Experiment gives CaLa2S4 (Th3P4 type, I-43d) a density of 4.48 g/cm³ (direct density measurement). r2SCAN gives CaLa2S4 (I-42d, tetragonal) a mass density of 4.49 g/cm3 and an energy of cohesion of 5.60 eV per atom.

r2SCAN predicts that Ti3SiO8 (P-43m, cubic) has a mass density of 4.59 g/cm3, a decomposition energy (negative if stable) of 166 meV per atom and an energy of cohesion of 6.54 eV per atom.